the SiCl₄/m-ZrO₂(1̄11) adsorption system, fluorinated surface with 18.0 fluorine atoms/nm² (intact molecule, surface coverage 0.75 nm^-2) was studied in ωB97M-V//r2SCAN+rVV10 (remark: not checked against measurements; the surface is metastable, as it has a lower form), where its adsorption energy (negative if bound) equals -0.50 eV. Within r2SCAN+rVV10, CH₄ on clean β-Si₃N₄(0001) (intact molecule, surface coverage 0.67 nm^-2) (remark: not checked against measurements; the surface is metastable, as it has a lower form; at best metastable, as a reacted form is lower in r2SCAN+rVV10) is found to have an adsorption energy (negative if bound) of -0.40 eV. octafluorocyclobutane adsorbed on Ru(0001), with a quarter layer of O in hcp hollows (2×2) (coverage 0.99 per nm², intact) was studied in rev-vdW-DF2 (remark: not checked against measurements), where its adsorption energy (negative if bound) equals -0.33 eV. Within HSE06-D3//r2SCAN+rVV10, ZnEt2 adsorbed on chlorinated monoclinic HfO2(-111), with 2.3 terminal Cl and 6.9 bridging Cl per nm² (intact molecule, surface coverage 0.76 nm^-2) (remark: not checked against measurements) is found to have an adsorption energy (negative if bound) of -0.68 eV. Within optB88-vdW//rev-vdW-DF2, CH3CH2I adsorbed on Ir(111) precovered with 1.9 hfac per nm² (1.61 nm² cell, hfac: hexafluoroacetylacetonate) (remark: the same calculation in rev-vdW-DF2 missed its lab check on clean surfaces) is found to have an adsorption energy (negative if bound) of -1.36 eV. acetic acid adsorbed on Si(100)-(2×1), with one H on each dimer atom (intact molecule, surface coverage 0.85 nm^-2) was studied in CCSD(T)-corrected RPA+rSE//r2SCAN+rVV10 (remark: not checked against measurements; at best metastable, as a reacted form is lower in r2SCAN+rVV10), where its adsorption energy (negative if bound) equals -0.35 eV. Hf(MeCp)2Me(OMe) adsorbed on bare TiN(100) (intact molecule, surface coverage 0.56 nm^-2) was studied in rev-vdW-DF2 (remark: the same calculation in r2SCAN+rVV10 missed its lab check), where its adsorption energy (negative if bound) equals -1.06 eV. Within RPA+rSE@PBEsol//r2SCAN+rVV10, EtOH adsorbed on amorphous SiO2 with 4.1 OH per nm² (intact molecule, surface coverage 0.69 nm^-2) (remark: the same calculation in CCSD(T)-corrected RPA+rSE missed its lab check; one small patch, and a learned potential made the glass; the surface is metastable, as it has a lower form) is found to have an adsorption energy (negative if bound) of -0.96 eV. Within r2SCAN+rVV10, ZrCl4 adsorbed on fluorinated wurtzite ZnO(10-10), with 11.9 F per nm² (coverage 0.75 per nm², intact) (remark: not checked against measurements; the surface is metastable, as it has a lower form; at best metastable, as a reacted form is lower in r2SCAN+rVV10; a bond of the surface opens) is found to have an adsorption energy (negative if bound) of -2.50 eV. adsorbed CH₃Cl on the silicon-terminated (210) surface of HfSi (indexed with b < c < a) was studied in optB88-vdW//rev-vdW-DF2 (remark: the same calculation in rev-vdW-DF2 missed its lab check), where its adsorption energy (negative if bound) equals -0.83 eV and its formation energy (against CH4(g), HCl(g) and H2(g)) equals -0.01 eV. MoI₄/Mo₃Si(110) (Si-terminated) was studied in RPBE//rev-vdW-DF2 (remark: the same calculation in rev-vdW-DF2 missed its lab check), where its adsorption energy (negative if bound) equals -2.04 eV and its formation energy (against Mo(s), HI(g) and H2(g)) equals -3.17 eV. Within RPBE-D3//r2SCAN+rVV10, W(CO)₆ on the bare surface of amorphous InGaZnO₄ (intact molecule, surface coverage 0.86 nm^-2) (remark: not checked against measurements; one small patch, and a learned potential made the glass; a bond of the surface opens) is found to have an adsorption energy (negative if bound) of -0.64 eV. SiH2Cl2 adsorbed on diamond(100)-(2×1), with one H on each dimer atom (coverage 0.99 per nm², intact) was studied in r2SCAN+rVV10 (remark: not checked against measurements), where its adsorption energy (negative if bound) equals -0.31 eV. SiH₂F₂ on Mo(321) was studied in rev-vdW-DF2 (remark: this method missed its lab check; some starts fell apart, so it may be short-lived), where its adsorption energy (negative if bound) equals -2.02 eV and its formation energy (against HF(g), SiH4(g) and H2(g)) equals -4.49 eV. Within rev-vdW-DF2//r2SCAN+rVV10, H₂S on GaN(101̄0) with every surface Ga bonded to one F and every surface N bonded to one H (intact molecule, surface coverage 1.01 nm^-2) (remark: not checked against measurements) is found to have an adsorption energy (negative if bound) of -0.45 eV. SiHMe3 adsorbed on bare β-Ga2O3(010) (intact molecule, surface coverage 0.73 nm^-2) was studied in r2SCAN+rVV10 (remark: not checked against measurements; the surface is metastable, as it has a lower form; at best metastable, as a reacted form is lower in r2SCAN+rVV10), where its adsorption energy (negative if bound) equals -1.17 eV. Within rev-vdW-DF2, tricarbonyl(1,3-cyclohexadiene)ruthenium adsorbed on Co(0001), with a full layer of H in fcc hollows (coverage 1.19 per nm², intact) (remark: not checked against measurements) is found to have an adsorption energy (negative if bound) of -0.54 eV. OH(ads) on surface-fluorinated α-phase Al₂O₃(0001) with 15.3 bridging F per 100 Å² (intact molecule, surface coverage 0.73 nm^-2) was studied in r2SCAN+rVV10 (remark: not checked against measurements), where its adsorption energy (negative if bound) equals -0.15 eV. Within HSE06-D3//r2SCAN+rVV10, HF on an AlN(101̄0) slab terminated by one OH per top Al atom and one H per top N atom (intact molecule, surface coverage 1.08 nm^-2) (remark: not checked against measurements; the surface is metastable, as it has a lower form) is found to have an adsorption energy (negative if bound) of -0.72 eV. AlCpI2 adsorbed on Al-terminated Al3Ti(110) was studied in r2SCAN+rVV10//rev-vdW-DF2 (remark: the same calculation in rev-vdW-DF2 missed its lab check; some starts fell apart, so it may be short-lived), where its adsorption energy (negative if bound) equals -2.36 eV and its formation energy (against Al(s), CH4(g), HI(g) and H2(g)) equals 2.09 eV. PF₃* on Cl-precovered Rh(111), 6.0 Cl nm⁻² (periodic surface cell of 1.01 square nanometres) was studied in RPBE//rev-vdW-DF2 (remark: the same calculation in rev-vdW-DF2 missed its lab check on clean surfaces), where its adsorption energy (negative if bound) equals -0.74 eV and its change in adsorption energy from the clean surface (positive if weaker) equals 0.46 eV. Within optB88-vdW//rev-vdW-DF2, SiI3N(CH3)2 adsorbed on Si-terminated ZrSi2(021) (axes c < a < b) (remark: the same calculation in rev-vdW-DF2 missed its lab check; some starts fell apart, so it may be short-lived) is found to have an adsorption energy (negative if bound) of -1.14 eV and a formation energy (against CH4(g), NH3(g), SiH4(g), HI(g) and H2(g)) of -1.90 eV. NMe3 adsorbed on bare Ge(100), with buckled dimers (p(2×2)) (intact molecule, surface coverage 0.78 nm^-2) was studied in HSE06-D3//r2SCAN+rVV10 (remark: the same calculation in r2SCAN+rVV10 missed its lab check), where its adsorption energy (negative if bound) equals -1.57 eV. Within optB88-vdW//rev-vdW-DF2, HCN on Ni(111) (remark: the same calculation in rev-vdW-DF2 missed its lab check) is found to have an adsorption energy (negative if bound) of -1.55 eV and a formation energy (against CH4(g), NH3(g) and H2(g)) of 1.55 eV. PH₃/θ-TaN(0001) with a full monolayer of NH on the next-layer N positions (intact molecule, surface coverage 1.12 nm^-2) was studied in rev-vdW-DF2 (remark: not checked against measurements; an idealized termination), where its adsorption energy (negative if bound) equals -0.20 eV. Within rev-vdW-DF2//r2SCAN+rVV10, atomic H adsorbed on the clean NiO(100) surface (surface coverage 0.73 /nm²) (remark: not checked against measurements; no Hubbard U) is found to have an adsorption energy (negative if bound) of -2.02 eV and an adsorption energy (against half a free H2 molecule) of 0.41 eV. Within r2SCAN+rVV10//rev-vdW-DF2, SiCl₃N(C(CH₃)(NCH₃))(CH₃) adsorbed on the Si-terminated (111) surface of NiSi₂ (remark: the same calculation in rev-vdW-DF2 missed its lab check; a lower, chelated state may have been missed) is found to have an adsorption energy (negative if bound) of -0.73 eV and a formation energy (against CH4(g), NH3(g), SiH4(g), HCl(g) and H2(g)) of 1.21 eV. aniline adsorbed on bare monoclinic WO3(001) (intact molecule, surface coverage 0.92 nm^-2) was studied in r2SCAN+rVV10, where its adsorption energy (negative if bound) equals -1.57 eV. HfCl₄ on the P-dimer-terminated InP(100)-(2×2) surface with one H on each dimer (intact molecule, surface coverage 0.72 nm^-2) was studied in ωB97M-V//r2SCAN+rVV10 (remark: not checked against measurements), where its adsorption energy (negative if bound) equals -1.38 eV. C₂H₆ adsorbed on W(110)-(2×1)-O with 0.5 ML O in threefold hollows (intact molecule, surface coverage 0.88 nm^-2) was studied in r2SCAN+rVV10 (remark: not checked against measurements), where its adsorption energy (negative if bound) equals -0.32 eV. Within r2SCAN+rVV10//rev-vdW-DF2, atomic Cl adsorbed on Al-terminated θ-CuAl2(001) precovered with 10.9 N per nm² (periodic surface cell of 1.46 square nanometres) (remark: the same calculation in rev-vdW-DF2 missed its lab check on clean surfaces; the surface itself rearranges; may include a further rebuilding of the surface) is found to have an adsorption energy (negative if bound) of -3.91 eV and a change in adsorption energy from the clean surface (positive if weaker) of 0.00 eV. Within optB88-vdW//rev-vdW-DF2, RuF3 adsorbed on Al-terminated RuAl(100) precovered with 7.4 C per nm² (1.07 nm² cell) (remark: the same calculation in rev-vdW-DF2 missed its lab check on clean surfaces; the surface itself rearranges; the layer rearranges into a lower form than its reference; the layer has a lower arrangement that the search missed; the search may have missed a lower arrangement of the layer) is found to have an adsorption energy (negative if bound) of -6.76 eV.